[LAK on r2SCAN geometries] InGaZnO4 in a low-density amorphous state at 5.53 g/cm³, O atom (bonded to 1 In, 1 Ga and 1 Zn; 2.82 Å from the defect) at an O vacancy (charge 0; the missing O was bonded to 2 In and 1 Zn; nearest metals In at 1.6 Å, In at 1.9 Å, Zn at 3.4 Å, Zn at 3.4 Å and Zn at 3.5 Å) (remark: such values missed their lab check; a learned potential made the glass): ¹⁷O quadrupolar coupling constant C_Q = 4.84 MHz
[LAK on r2SCAN geometries] non-crystalline In–Ga–Zn oxide with [In]:[Ga]:[Zn] = 1:1:4, O atom (bonded to 1 Ga and 2 Zn; 2.83 Å from the defect) at an O vacancy holding two H (charge 0; as two H on metals; the missing O was bonded to 1 In and 3 Zn; nearest metals Zn at 1.9 Å, Zn at 2.1 Å, Zn at 2.3 Å, In at 2.6 Å and Zn at 3.1 Å) (remark: such values missed their lab check; a learned potential made the glass): ¹⁷O quadrupolar coupling constant C_Q = 3.68 MHz